formula  space group  case  theory  remark  result
Sc4SnSe3  Cmmm, #65  -  HSE06  -  N(E) within ~0.4 eV of EF 0.356 states/eV per atom
Sr2NiF6  P-3m1, #164  -  PBEsol+DMFT  -  largest long-lived d-shell local moment in the paramagnetic state 1.928 μ_B; largest instantaneous d-electron local moment 1.946 μ_B
Hg2SeTe  Pmn21  (110) surface, 12.0 Å film  HSE06  -  calculated band gap Eg 1.80 eV
FrZnAs  P63/mmc  In substituting for Zn, 1 in 8  HSE06  doubtful  total spin magnetic moment of the cell 0.000 μ_B; maximum local spin moment 0.000 μ_B